DFT results

At the r2SCAN+rVV10 level, InBa7Sb2O2 (space group I4/mmm, #139) (remark: metallic, and in good metals electrons carry most of the heat) shows a Pugh's ratio B/G of 1.78, a longitudinal sound velocity of 3.50 km s⁻¹, a v_t of 1.98 km s⁻¹, a v_m of 2.20 km s⁻¹, a θ_D of 201 K and a minimum lattice thermal conductivity κ_min of 0.39 W m⁻¹ K⁻¹.

At the r2SCAN+U level, RhCrGeO6 (space group P42nm, #102) shows a Pugh's ratio B/G of 2.05, a longitudinal sound velocity of 8.18 km s⁻¹, a v_t of 4.45 km s⁻¹, a v_m of 4.96 km s⁻¹, a θ_D of 691 K and a minimum lattice thermal conductivity κ_min of 2.1 W m⁻¹ K⁻¹.

At the r2SCAN meta-GGA level, Tm2O2S (space group P-3m1, #164) shows a Pugh's ratio B/G of 1.78, a longitudinal sound velocity of 5.31 km s⁻¹, a v_t of 3.01 km s⁻¹, a v_m of 3.35 km s⁻¹, a θ_D of 400 K and a minimum lattice thermal conductivity κ_min of 1.0 W m⁻¹ K⁻¹.

According to r2SCAN meta-GGA, ZnPd2Zr2 (space group P4/mbm, #127) (remark: metallic, and in good metals electrons carry most of the heat) has a Pugh's ratio B/G of 3.49, a longitudinal sound velocity of 4.79 km s⁻¹, a v_t of 2.18 km s⁻¹, a v_m of 2.46 km s⁻¹, a θ_D of 277 K and a minimum lattice thermal conductivity κ_min of 0.73 W m⁻¹ K⁻¹.

According to r2SCAN+U+rVV10, WCsCl6 (space group C2/c, #15) has a Pugh's ratio B/G of 1.80, a longitudinal sound velocity of 2.55 km s⁻¹, a v_t of 1.44 km s⁻¹, a v_m of 1.60 km s⁻¹, a θ_D of 157 K and a minimum lattice thermal conductivity κ_min of 0.33 W m⁻¹ K⁻¹.

According to r2SCAN meta-GGA, MoN2 (space group P-6m2) has a Pugh's ratio B/G of 1.60, a longitudinal sound velocity of 9.39 km s⁻¹, a v_t of 5.48 km s⁻¹, a v_m of 6.08 km s⁻¹, a θ_D of 856 K and a minimum lattice thermal conductivity κ_min of 2.5 W m⁻¹ K⁻¹.

According to r2SCAN meta-GGA, Ga2Ir2NiFeTi2 (space group P-4m2, #115) (remark: metallic, and in good metals electrons carry most of the heat) has a Pugh's ratio B/G of 3.49, a longitudinal sound velocity of 4.95 km s⁻¹, a v_t of 2.25 km s⁻¹, a v_m of 2.54 km s⁻¹, a θ_D of 317 K and a minimum lattice thermal conductivity κ_min of 0.93 W m⁻¹ K⁻¹.

According to r2SCAN meta-GGA, Al2Pd8Sc (space group Immm, #71) (remark: metallic, and in good metals electrons carry most of the heat) has a Pugh's ratio B/G of 2.86, a longitudinal sound velocity of 4.96 km s⁻¹, a v_t of 2.42 km s⁻¹, a v_m of 2.72 km s⁻¹, a θ_D of 326 K and a minimum lattice thermal conductivity κ_min of 0.88 W m⁻¹ K⁻¹.

At the r2SCAN+rVV10 level, CrSe2 (space group P-3m1) (remark: metallic, and in good metals electrons carry most of the heat) shows a Pugh's ratio B/G of 2.16, a longitudinal sound velocity of 3.73 km s⁻¹, a v_t of 1.99 km s⁻¹, a v_m of 2.23 km s⁻¹, a θ_D of 243 K and a minimum lattice thermal conductivity κ_min of 0.58 W m⁻¹ K⁻¹.

According to r2SCAN meta-GGA, AlCu3 (space group Immm, #71) (remark: metallic, and in good metals electrons carry most of the heat) has a Pugh's ratio B/G of 3.56, a longitudinal sound velocity of 5.27 km s⁻¹, a v_t of 2.38 km s⁻¹, a v_m of 2.69 km s⁻¹, a θ_D of 349 K and a minimum lattice thermal conductivity κ_min of 1.1 W m⁻¹ K⁻¹.

According to r2SCAN+U, FeCuF6 (space group R-3, #148) has a Pugh's ratio B/G of 0.81, a longitudinal sound velocity of 4.71 km s⁻¹, a v_t of 3.22 km s⁻¹, a v_m of 3.51 km s⁻¹, a θ_D of 457 K and a minimum lattice thermal conductivity κ_min of 1.2 W m⁻¹ K⁻¹.

According to r2SCAN+U, BaFeRuO6 (space group P312) has a Pugh's ratio B/G of 2.96, a longitudinal sound velocity of 4.82 km s⁻¹, a v_t of 2.33 km s⁻¹, a v_m of 2.61 km s⁻¹, a θ_D of 318 K and a minimum lattice thermal conductivity κ_min of 0.88 W m⁻¹ K⁻¹.